DFT results

PBE+D3(BJ) predicts that Ga4As3P (P-43m) has a mean atomic volume of 22.4 Å3/atom.